Calculated properties

r2SCAN on HSE06 geometries run on m-HfO2, Ti–Si complex (Ti_Hf–Si_Hf), charge +1, spin 1/2, about C1 symmetry, nucleus: O with 3 Hf at 2.07 to 2.18 Å and 1 O at 2.16 Å, 2.16 Å from the atom with the most spin (remark: a lower, rearranged state exists) finished: eQV_zz/h at the ¹⁷O nucleus = -6.39 MHz, atomic spin population (Voronoi partitioning) = 0.459 electrons
r2SCAN on HSE06 geometries run on β-Ga2O3, Zn–Fe complex (Zn_Ga–Fe_Ga), charge +2, spin 3, on the Ga site with 4 O at a mean 1.84 Å and the Ga site with 6 O at a mean 2.00 Å, about C1 symmetry, nucleus: O with 2 Ga at 1.82 to 1.96 Å and 1 Fe at 1.98 Å, 1.98 Å from the atom with the most spin (remark: the ground state is unsure) finished: eQV_zz/h at the ¹⁷O nucleus = 4.53 MHz, atomic spin population (Voronoi partitioning) = 0.187 electrons
r2SCAN on HSE06 geometries run on theta-Al2O3 (C2/m), Mg–Ga complex (Mg_Al–Ga_Al), charge 0, spin 1/2, on the Al site with 4 O at a mean 1.77 Å and the Al site with 6 O at a mean 1.93 Å, about C1 symmetry, nucleus: O with 3 Al at 1.76 to 1.90 Å, 2.92 Å from the atom with the most spin (remark: HSE06, which gave the structure, may spread the hole too far) finished: eQV_zz/h at the ¹⁷O nucleus = 1.98 MHz, atomic spin population (Voronoi partitioning) = 0.054 electrons
r2SCAN on HSE06 geometries run on monoclinic ZrO2 (P21/c), W on Zr's site, charge +1, spin 1/2, about C1 symmetry, nucleus: O with 1 W at 1.95 Å and 2 Zr at 2.13 to 2.24 Å, 1.95 Å from the atom with the most spin finished: eQV_zz/h at the ¹⁷O nucleus = -2.52 MHz, atomic spin population (Voronoi partitioning) = 0.030 electrons
r2SCAN on HSE06 geometries run on periclase (MgO), Ti–F complex (Ti_Mg–F_O), charge +1, spin 1, about C4v symmetry, nucleus: O with 6 Mg at 2.09 to 2.10 Å, 4.69 Å from the atom with the most spin, mean of 4 alike finished: eQV_zz/h at the ¹⁷O nucleus = -0.03 MHz, atomic spin population (Voronoi partitioning) = 0.001 electrons
PBEsol on HSE06 geometries run on HfSiO4 (I41/amd), Y–Y complex (Y_Hf–Y_Hf), charge 0, spin 1, about C2h symmetry, nucleus: O with 1 Si at 1.60 Å and 2 Hf at 2.13 to 2.29 Å, 2.67 Å from the atom with the most spin, mean of 4 alike (remark: the sign means little, as η is near 1) finished: eQV_zz/h at the ¹⁷O nucleus = 1.88 MHz
r2SCAN on HSE06 geometries run on ordered Hf0.5Zr0.5O2 (Pc), Co at the Hf position, polar orthorhombic phase, Hf and Zr in alternate (001) planes, charge -2, spin 3/2, about C1 symmetry, nucleus: O with 2 Zr at 2.08 to 2.20 Å, 1 Hf at 2.16 Å and 1 Co at 2.28 Å, 2.28 Å from the atom with the most spin finished: eQV_zz/h at the ¹⁷O nucleus = -1.61 MHz, atomic spin population (Voronoi partitioning) = 0.035 electrons
r2SCAN on HSE06 geometries run on rutile SnO2 (P42/mnm), N–N complex (N_O–N_O), charge -1, spin 1/2, about Cs symmetry, nucleus: O with 3 Sn at 2.06 to 2.07 Å, 2.95 Å from the atom with the most spin, mean of 2 alike finished: eQV_zz/h at the ¹⁷O nucleus = 6.26 MHz, atomic spin population (Voronoi partitioning) = 0.013 electrons